{"formula": "H interstitial near the Ge(111) interface with GeO2", "case": "1.5 Å into the amorphous GeO2 from interface 1, bonded to 1 O at charge +1, bonded to 1 O at charge -1", "xc": "HSE06", "remark": "one site in one model; the H stays a proton, with its electrons on the stack's own atoms; this method missed its lab check", "vertical CTL (-1 → 0) referenced to the Ge VBM [eV]": 0.24, "E_rel (q: -1 → 0, after the vertical transition) [eV]": 0.37, "ΔQ between the relaxed geometries of charge states 0 and -1 [amu^½ Å]": 5.9}